Simulation summary

- LaI4 in P-1: G0W0 from r2SCAN calculated G₀W₀ gap 2.86 eV